Task: estimate the rev-vdW-DF2 result for Ta_4 on Si(111):CH3, one CH3 per outermost Si atom (unreacted adsorbed state) (remark: the same calculation in r2SCAN+rVV10 missed its lab check; may include a change of the surface itself; rests on an intact structure that is metastable against reacting with the surface).
Answer: energy of the heaped or upright form less the flat-lying form -1.29 eV

Q: What does HSE06 on r²SCAN geometries give for an O atom (neighbours Ga at 1.87 Å (which has 3 O), Ga at 1.95 Å (5 O), Ga at 1.95 Å (4 O); 1.91 Å from the defect) at an O vacancy holding one H (charge 0; as H on metal; the missing O was bonded to 3 Ga; nearest metals Ga at 1.2 Å, Ga at 1.8 Å, Ga at 2.5 Å, Ga at 3.1 Å and Ga at 3.2 Å) in Ga2O3 in the amorphous state (remark: not checked against measurements; a learned potential made the glass; this form is never the stable one in HSE06)?
A: The ¹⁷O isotropic hyperfine coupling constant is -33.2 MHz, the ¹⁷O hyperfine tensor eigenvalue closest to zero is -18.0 MHz, the intermediate-magnitude principal value of the ¹⁷O hyperfine tensor is -18.2 MHz and the ¹⁷O hyperfine tensor eigenvalue of greatest magnitude is -63.5 MHz.

Q: What does LAK on r²SCAN geometries give for an O atom (bonded to 2 In and 1 Zn; 2.98 Å from the defect) at interstitial H (charge +1; as a hydroxyl; nearest metals Zn at 2.4 Å, Zn at 2.4 Å, In at 2.7 Å, In at 2.7 Å and In at 2.7 Å) in amorphous InGaZnO4 of low density (5.24 g/cm³) (remark: such values missed their lab check; a learned potential made the glass)?
A: The ¹⁷O QCC (C_Q) is 4.77 MHz.

Q: What does DFT-r2SCAN give for amorphous ternary Ga-Zn-O oxide, Ga:Zn = 1:2 by atom count (remark: a learned potential made the glass; sensitive to soft modes)?
A: The ionic part of the static dielectric constant is 7.3.

Q: What does LAK with a full core hole on r²SCAN geometries give for an O atom (neighbours Zn at 1.95 Å (which has 5 O), Zn at 2.02 Å (4 O), Zn at 2.05 Å (4 O), In at 2.09 Å (5 O)) in amorphous In-Ga-Zn-O (In:Ga:Zn = 1:1:4) (defect-free, melt-quenched sample 3, broadened by 1 eV, energy scale aligned to the experimental peak of ZnO) (remark: not checked against measurements; a learned potential made the glass)?
A: The O K-edge XAS peak cross-section (1st of 2 peaks) is 1.13 Mb and the X-ray absorption cross-section σ at the 2nd of 2 O K-edge peaks is 0.54 Mb.

Q: What does HSE06 ΔSCF on r²SCAN geometries give for O on F's site in CaF2 [Fm-3m] (charge -1, atom: F with 4 Ca at 2.29 to 2.39 Å and 1 O at 2.83 Å, 2.8 Å from the defect) (remark: such values missed their lab check, which had only other elements)?
A: The F 1s core-electron binding energy shift (ΔCEBE) relative to the pristine lattice is -0.75 eV.

Task: estimate the harmonic transition-state theory on r²SCAN+rVV10//rev-vdW-DF2 result for the surface reaction CHCCHCHCCH(ads) + O(ads) → CHCCHCHCC(ads) + OH(ads) on Mo(111) (remark: the same calculation in rev-vdW-DF2 missed its lab check on barriers).
Answer: log10 k_fwd (s⁻¹ per site, unit coverages) at 200 °C 0.2, log10 k_fwd (s⁻¹ per site, unit coverages) at 300 °C 2.4, log10 k_fwd (s⁻¹ per site, unit coverages) at 400 °C 4.0 and log10 k_b (s⁻¹ per site, unit coverages) at 300 °C 5.0

Task: estimate the rev-vdW-DF2 on r²SCAN+rVV10 geometries result for the reaction Si-H + HF → Si-F + H2 of one molecule with one Si-H bond in hydrogenated amorphous silicon carbide (SiC:H) with 42% H (modelled as Si40C44H60) (at one 1.49 Å bond picked as typical, with the attacked Si bonded to 2 H and 2 C, and the leaving H to 1 Si) (remark: barely checked against measurements; the glass is a bond-switching model; probably about 0.2 eV too low, to judge by coupled cluster on molecules).
Answer: barrier height ΔE‡ relative to the infinitely separated molecule and glass 1.25 eV and E_act with respect to the molecule's most favorable state next to the bond 1.60 eV

Q: What does transition-state theory on HSE06-D3(BJ)//r²SCAN+rVV10 give for tricarbonyl(trimethylenemethane)ruthenium adsorbed on a full inhibitor layer of ethanol (bound by EtOH + OH* → C2H5O* + H2O; 4.1 per nm²) on a-TiO2 with a surface OH coverage of 4.1 per nm² (1.46 nm² surface unit cell, gas-phase pressure of 10 Pa) (remark: not checked against measurements; one patch of a glass that a learned potential made; with estimated vibrations)?
A: The log₁₀ of the equilibrium fractional surface coverage of the undissociated molecule at 250 °C, reactions excluded is -7.1.

Q: What does HSE06 + one-dimensional multiphonon theory give for O_{i} in gallium nitride (total magnetization (μB): 1 for q = -1, 0 for q = -2, metastable minimum for q = -1) (remark: one charge is never the lowest (negative U); the carrier changes its orbital on the way; from an extrapolated curve; other routes probably dominate; depends on where the coupling is taken; such values missed their lab check badly, and real capture can be far faster)?
A: The direct MPE hole capture cross section at 300 K (initial charge -2) is 4.6e-19 cm², the direct MPE hole capture cross section at 150 K (initial charge -2) is 1.9e-19 cm², the direct MPE hole capture cross section at 450 K (initial charge -2) is 1.4e-18 cm², the hole capture coefficient C_p at 300 K by direct multiphonon capture, initial charge state -2 is 4.6e-12 cm³/s and the local Arrhenius activation energy of the cross-section for capturing a hole at charge -2, near 300 K is 0.06 eV.

Q: What does transition-state theory on r²SCAN+rVV10 give for the reaction C6H18NSi2* + H2O → SiMe3(NHSiMe3) + OH* at a full inhibitor layer of hexamethyldisilazane (bound by SiMe3(NHSiMe3) → Si2C6H18N* + ½ H2; 1.9 per nm²) on clean ruthenium (0001) surface (1.57 nm² surface unit cell, gas-phase pressure of 10 Pa) (remark: this method missed its lab check on layers' densities and losses)?
A: The log10 of the desorption rate constant of the gaseous product in s⁻¹ at 250 °C is 8.4 and the log10 of the fraction of impinging molecules that react at 250 °C is -5.2.

Q: What does DFT-PBEsol give for wurtzite-type AlN with lanthanum substituted on 8.33% of the cation sites ((0001) film, -2% biaxial strain, one Al44La4N48 SQS) (remark: the same calculation in r2SCAN+rVV10 missed its lab check)?
A: The high-frequency relative permittivity ε_∞ perpendicular to c is 5.08 and the extraordinary component of the high-frequency dielectric tensor, E ∥ c is 5.31.

Q: What does transition-state theory on r²SCAN+rVV10 give for bis(ethylcyclopentadienyl)ruthenium adsorbed on a full inhibitor layer of butylphosphonic acid (bound by BuPO3H2 → PC4H10O3* + ½ H2; 5.4 per nm²), less one molecule per cell, on clean copper (111) surface (1.48 nm² surface unit cell, gas-phase pressure of 10 Pa) (remark: not checked against measurements; the reference layer relaxed to a lower form; with estimated vibrations)?
A: The log₁₀ of the equilibrium fractional surface coverage of the undissociated molecule at 250 °C, reactions excluded is -10.1.

Q: What does r²SCAN+rVV10 give for a Cl atom (bonded to Al; accepting an H bond from O; one of 2 alike) of intact adsorbed AlMeCl2 on α-cristobalite SiO2(101) with 4.9 single silanols per nm² (coverage 0.61 per nm²)?
A: The d(Cl–Al) is 2.14 Å, the length of the hydrogen bond accepted from oxygen, measured between H and the acceptor is 2.37 Å and the Δz above the uppermost heavy atom of the adsorbate-free surface is 1.6 Å.

Task: estimate the harmonic transition-state theory on optB88-vdW//rev-vdW-DF2 result for the reaction AlCl3* + CoCl2* → AlCl4* + CoCl* on Al/Co-terminated CoAl(110) (remark: the same calculation in rev-vdW-DF2 missed its lab check on barriers; a bond is so stretched that an adsorbate may be little more than its pieces; the program warned about an electronic state; only an estimate, as no saddle converged).
Answer: log10 k_b (s⁻¹ per site, unit coverages) at 300 °C -2.1

Q: What does RPBE on rescaled r²SCAN geometries give for an excess fluorine atom in a-TaN (mean across simulation boxes, uncorrected for zero-point motion) (remark: not checked against measurements; an unconverged hop may be higher; leaves out a cell with no converged saddle; for H in metallic glasses such barriers are mostly above the measured ones; a learned potential made the glass)?
A: The activation energy Q_p for permeation from gaseous F2 on a per-atom basis is -0.45 eV and the activation barrier for diffusion is 2.69 eV.